First-principles data

gamma-Y₂Si₂O₇ [#14], hole carriers
functional: HSE06 with spin–orbit coupling
peak thermoelectric power factor per relaxation time at room temperature: 11 ×10¹⁰ W/(m K² s)
peak thermoelectric power factor per relaxation time at 600 K: 18 ×10¹⁰ W/(m K² s)
peak thermoelectric power factor per relaxation time at 900 K: 20 ×10¹⁰ W/(m K² s)